First-principles data

Crystal & Space group & Method & Result \\
\hline
tetragonal Mo5Si3 & I4/mcm & DFT (r2SCAN) & mean phonon frequency (Mo) 189 cm-1; mean phonon frequency (Si) 339 cm-1 \\
Pm2O3 & Ia-3 & DFT (r2SCAN) & mean phonon frequency (Pm) 148 cm-1; mean phonon frequency (O) 380 cm-1 \\
Pt2GeO6 & C2/m, monoclinic & r2SCAN+rVV10 & mean phonon frequency (Pt) 210 cm-1; mean phonon frequency (Ge) 258 cm-1; mean phonon frequency (O) 529 cm-1 \\
MoAlSc2O6 & R3, rhombohedral & r2SCAN+U & mean phonon frequency (Sc) 284 cm-1; mean phonon frequency (Al) 389 cm-1; mean phonon frequency (Mo) 232 cm-1; mean phonon frequency (O) 456 cm-1 \\